bare Ru(0001) surface, band of the antisymmetric C-H stretch of CH3 bonded to three Ru (6 modes per cell) at the reacting site after the step AlMe2* → AlMe* + Me* (earlier: AlMe3 monomer dissociates at its bond to Me), 1.0 nm² supercell by r²SCAN+rVV10 (remark: not checked against measurements; one Me had left the Al atom beforehand, which the equation doesn't show; the product may have lower forms) -> IIR per cell (E ⊥ surface) 0.0 km/mol
aqueous-phase silicon–nitrogen bond hydrolysis assisted by NH3 in silicon nitride modeled as the Si(NH2)(OH)2-N(SiH3)2 cluster, associative attack at 1 molar etchant, with 3 more water molecules included explicitly by B3LYP-D4/C-PCM (remark: this method missed its lab check; ωB97M-V's Si-N barriers are far below those from measured etch rates) -> Gibbs free energy increase at 25 °C between the two points that define the ωB97M-V barrier 68.7 kJ/mol
silicon (amorphous, hydrogenated, 10 at.% H, cell formula H12Si108), reaction Si-Si + CH3OH → Si-OCH3 + H-Si of one molecule with one Si-Si bond, at one 2.45 Å bond picked for a low transition state, with the attacked Si bonded to 1 H and 3 Si, and the leaving Si to 4 Si at angles of 109°, 119° and 122° to the bond by r²SCAN on r²SCAN+rVV10 geometries (remark: barely checked against measurements; a learned potential made the glass; probably about 0.2 eV too low, to judge by coupled cluster on molecules) -> barrier height from the molecule's lowest-energy configuration adjacent to the bond 1.18 eV
trigonal Al3Ni2 (space group P-3m1, #164), vacancy-mediated Rh diffusion, on the Al sublattice, in a pair with one Al vacancy by DFT-r2SCAN (remark: this method missed its lab check) -> Q at fixed vacancy concentration 1.01 eV
MgAl2O4 spinel (space group Fd-3m), Bi on Al's site by r²SCAN with HSE06 band edges (remark: such peaks were too low in GaN) -> free-to-bound emission peak (radiative electron capture, initial q = +1) 3.39 eV
substitutional Ru on Ni sites at the (011) twin boundary of MnP-type NiSi, most favorable segregation site, 1 solute per 0.66 nm² by DFT-r2SCAN -> minimum Ru-Si distance from the solute 2.28 Å, minimum Ru-Ni distance from the solute 2.70 Å, q_Bader of the Ru solute -1.10 e, Voronoi volume VV of solute Ru 12.1 Å^3
HfO4Zr (space group P21, #4), Ag substituting for Hf (Ag(Hf)), ordered alloy by r²SCAN with HSE06 band edges -> E_ZPL (hole capture, initial charge -3) 2.98 eV, relaxation energy for hole capture in charge state -3 0.91 eV, avg. phonon energy (h⁺ capture at q = -3) 59 meV, lower bound on the electron–phonon coupling strength (Huang–Rhys S) for hole capture at defect charge -3 15.4, ΔEb (classical, nonradiative hole capture, q = -3) 1.18 eV, photoluminescence linewidth at 300 K for recombination of a valence-band hole with the defect in charge state -3 0.60 eV
one W adatom on the Al(111) surface biaxially compressed by 3% by transition-state theory on RPBE (remark: not checked against measurements; the adatom is metastable, as it's lower once it enters or rearranges the surface; the prefactor is assumed, and may be tenfold off) -> per-path rate constant for hopping in the lowest-barrier direction at 25 °C 14000 s⁻¹, per-path rate constant for hopping in the lowest-barrier direction at 100 °C 980000 s⁻¹, per-path rate constant for hopping in the lowest-barrier direction at 250 °C 1.3e+08 s⁻¹, per-path rate constant for hopping in the lowest-barrier direction at 400 °C 2.1e+09 s⁻¹
(0001) surface of fluorinated α-Al2O3, 15.3 F atoms/nm², reaction Al(CF3COO)2* + F* → Al vacancy + AlF(CF3COO)2(g) at a top Al atom (originally bonded to 3 O and 3 F), surface unit cell of 1.37 nm² by RPBE//r²SCAN+rVV10 (remark: not checked against measurements; a state may be metastable) -> energy change on desorption of the etch product -0.56 eV
amorphous InGaZnO_x (In/Ga/Zn molar ratio 4/1/1), O atom (bonded to 1 In, 1 Ga and 2 Zn; 2.85 Å from the defect) at an O vacancy (charge 0; the missing O was bonded to 3 In and 1 Zn; nearest metals In at 1.9 Å, In at 2.2 Å, Zn at 2.5 Å, In at 2.6 Å and Ga at 3.2 Å) by HSE06 on r²SCAN geometries (remark: such values missed their lab check; a learned potential made the glass) -> ¹⁷O C_Q 4.07 MHz
GaN, Li-As pair (Li(Ga)–As(N)), charge +1, spin 1/2, about C1 symmetry, nucleus: N with 3 Ga at 1.89 to 1.91 Å and 1 Li at 1.93 Å, 2.84 Å from the atom with the most spin by DFT-HSE06 (remark: a lower, rearranged state exists) -> isotropic ¹⁴N hfcc 15.8 MHz, ¹⁴N anisotropic hyperfine constant b (A∥ = a + 2b) 4.84 MHz, ¹⁴N quadrupole coupling constant e²qQ/h -1.43 MHz, asymmetry parameter η 0.23, ∫(ρ↑ − ρ↓) dV over the atom's Voronoi cell 0.095 electrons, s-orbital spin population in the atom's PAW sphere 0.006 electrons
In-on-Si substitutional defect near the amorphous SiO2/amorphous InGaZnO4 heterointerface, z = 0.3 Å into a-SiO2 (z = 0 at interface 2), bonding neighbors: 4 O by DFT-HSE06 (remark: one site in one model; involves a charge at which the stack's own anions bond to each other; this method missed its lab check) -> effective Hubbard correlation energy U of the defect at charge 0 0.39 eV
A-type La2O3, Hf-Al pair (Hf(La)–Al(La)), charge +1, atom: Al with 4 O at 1.77 to 1.81 Å, part of the defect by DFT-r2SCAN -> net Bader charge on Al in the ground state 2.46 e
SiHCl2 on CO-covered, Si-terminated CoSi2(111) (CO coverage 3.6 nm⁻²), 1.12 nm² surface supercell by rev-vdW-DF2 (remark: this method missed its lab check on clean surfaces) -> ΔEf (vs. HCl(g), SiH4(g), H2(g)) -2.31 eV, ΔE_ads relative to the clean surface (positive = weaker adsorption) 0.32 eV
the reaction dmap* → CH3N(CH3)CH2C(CH3)O* + H* on Al/Ni-terminated NiAl(110) precovered with 6.4 O per nm², 0.94 nm² cell, dmap: 1-dimethylamino-2-propoxide by harmonic transition-state theory on RPBE//rev-vdW-DF2 (remark: the barrier may be too high, as the path starts above the reactants' lowest state; the surface itself rearranges; the search may have missed a lower arrangement of the layer) -> log10 k_fwd (s⁻¹) at 200 °C 2.6, log10 k_fwd (s⁻¹) at 300 °C 4.7, log10 k_fwd (s⁻¹) at 400 °C 6.2
diamond cubic Si (space group Fd-3m), S on Si's site next to S on Si's site, charge +1, spin 1/2, about D3d symmetry, nucleus: Si with 4 Si at 2.35 to 2.37 Å, 5.91 Å from the atom with the most spin, mean of 12 alike by r²SCAN on HSE06 geometries (remark: probably depends on the cell's size; sensitive to the k-mesh; the isotropic part lacks core polarization) -> Si-29 contact hyperfine constant -10.3 MHz, ²⁹Si dipolar hyperfine coupling T (A∥ = a_iso + 2T) -0.40 MHz